DFT results

- Bi2Ge2Se5 [P-3m1], orbitals: Bi Ge Se: r²SCAN+rVV10 proportion of selenium p states at the top of the valence band of a free-standing single layer 68 %, Bi s-orbital character of the CBM in the freestanding monolayer 1 %, Bi p contribution to the monolayer conduction band minimum 24 %, Ge s-orbital character of the CBM in the freestanding monolayer 0.00 %, Ge p contribution to the monolayer conduction band minimum 49 %, Se s-orbital character of the CBM in the freestanding monolayer 21 %